First-principles data

Formula, Space group, Case, Functional, Remark, me* [m0]
Al2 Na2 S3 Se1, C2, -, GGA-PBEsol, -, 0.26
Ca1 Ge4 O9, C2, -, GGA-PBEsol, -, 0.35
ZnAl2O4 spinel, Fd-3m, "+3.6% biaxial strain in the (111) plane, other dimensions held", GGA-PBEsol, -, 0.31
Hf1 O6 Ta1 Y1, P-31c, -, rSCAN, -, 1.17
COSe, R3m, on the lattice of COS, LDA, -, 1.00
Ba1 K1 Sb1, F-43m, -, LAK, doubtful, 0.25
H12 N3 O1 P1 Sn6, R3m, -, r2SCAN+rVV10, -, 0.84
Ag1 Al2 Cu1 S4, I-42m, +1.5% biaxial strain in the (001) plane, MS1, -, 0.25
SO3, P-421c, at 3 GPa, N12, -, 0.86
Rb1 S2 Sc1, P6_3/mmc, -, GGA-PBEsol, -, 0.64
O6 Te2 Zr1, P-3m1, -, r2SCAN+D3(BJ), -, 0.85
Cs3Tl2GaO6, C2/m, +1.5% biaxial strain in the (010) plane, r²SCAN, -, 0.31